Rh5MgSc2Si2 (P4/mbm) / r2SCAN / permittivity at 633 nm (ε1): -2.1 / permittivity at 633 nm (ε2): 15
ZnAu4Ca (Cmcm) / r2SCAN / field gradient Vzz (Ca): -1.48 ×10²¹ V/m² / field gradient's asymmetry (Ca): 0.65 / quadrupole coupling size (Ca): 1.46 MHz / highest NQR line (Ca): 0.299 MHz / field gradient Vzz (Zn): 3.40 ×10²¹ V/m² / field gradient's asymmetry (Zn): 0.22
Sc2PdAg (P4/mmm) / r2SCAN / field gradient Vzz (Sc): 0.03 ×10²¹ V/m² / field gradient Vzz (Pd): -0.59 ×10²¹ V/m² / field gradient's asymmetry (Pd): 0.00 / quadrupole coupling size (Pd): 9.49 MHz / highest NQR line (Pd): 2.85 MHz / field gradient Vzz (Ag): 0.31 ×10²¹ V/m²
barium arsenide (Ba3As2) (P-3m1) / r2SCAN+rVV10 / gap slope with pressure: -86.6 meV/GPa / calculated gap slope with log volume: 2.87 eV / calculated least direct gap slope with log volume: 2.99 eV / hydrostatic bulk modulus: 33.1 GPa
Ag2Pd6BAs (R-3) / r2SCAN / plasma frequency: 3.21 eV / rms Fermi velocity: 4.88 ×10⁵ m/s / resistivity times mean free path: 24.8 ×10⁻¹⁶ Ω m² / lowest plasma frequency: 3.04 eV / highest plasma frequency: 3.29 eV / resistivity times mean free path along best axis: 24.3 ×10⁻¹⁶ Ω m²
WNbTiBi5O15 (C2) / r2SCAN / nearest neighbours (Ti–O): 1.79 Å / nearest neighbours (W–O): 1.79 Å / nearest neighbours (Nb–O): 1.85 Å / nearest neighbours (Bi–O): 2.17 Å
Zn9CuPd2 (P-1) / r2SCAN / elastic constant (C45): 3.2 GPa / elastic constant (C46): 5.2 GPa / elastic constant (C56): 2.3 GPa
NpBi2Cs2S6 (C2/m) / r2SCAN+rVV10 / mean electron mass: 24.00 m_e